Simulation summary

crystal & space group & case & method & remark & energy of formation [eV per atom] \\
\hline
ordered Ga$_{0.875}$Al$_{0.125}$P$_{0.5}$As$_{0.5}$ & R3m & - & GGA-PBEsol & - & -0.4 \\
CaCoRuGe2 & I-4m2 & - & LDA & doubtful: it includes the strain energy of another functional's geometry & -0.5 \\
C1 Hf2 Mg2 & R$\bar{3}$m & - & r²SCAN & - & -0.4 \\
Cu7Ge & Fm-3m & - & LDA & doubtful: it includes the strain energy of another functional's geometry & 0.0 \\
Ga2 Mg2 Se3 Te2 & P$\bar{3}$m1 & - & PBEsol+D3(BJ) & - & -0.6 \\
ordered PbS$_{0.375}$Se$_{0.5}$Te$_{0.125}$ & P4/mmm & - & SCAN & - & -0.6 \\
Bi1 Mg1 P1 Sr2 & P4/mmm & - & HSE & doubtful: it includes the strain energy of another functional's geometry & -0.9 \\
ordered Na$_{0.5}$Li$_{0.5}$RuSe$_{3}$ & C2 & - & r²SCAN & - & -0.5 \\
Ag5 As1 Ga1 & P4/mmm & - & GGA-PBEsol & - & 0.1 \\
Ca2IrRhZn4 & Amm2 & - & GGA-PBEsol & - & -0.3 \\
Ag1 In1 Mg1 S1 Se2 & P1 & P1 ordering, 50% unlike pairs & MACE-MPA-0 (machine-learned potential) & - & -0.7 \\
Co1 Mo1 Ru6 & Cmm2 & - & GGA-PBEsol & - & 0.0 \\